Si0.5Ge0.5(100)-(2×1), with one H on each dimer atom, then modified (added O: 6.5 per nm²), recoil ejection of SiH from the surface, kick along the outward normal to the group SiH as a whole, which has 3 Si-O bonds to the surface and whose Si lies 1.21 Å below the highest atom, 1.22 nm² cell at 0 K by r2SCAN meta-GGA (remark: Bader's method divides the host's own bonds unreliably) -> QTAIM charge of the kicked Si atom prior to the kick 3.07 e